Computed values

interstitial C at the coincidence interface of Si-terminated CoSi2(111) with β-Si3N4(0001), most stable interstitial site, one solute atom per 0.49 nm², matched at 4:1 surface cells, rotated by 0°, Si3N4 strained by -1.2% and -1.2% by r²SCAN (remark: not checked against measurements; an idealized interface, with no sites tried inside the Si3N4; it's nearly two separate defects in one place; depends on the coverage, as the cell is narrow) → segregation energy from its most stable form, which pushes one Co off its site into an interstice, in bulk CoSi2 (negative if bound) -0.91 eV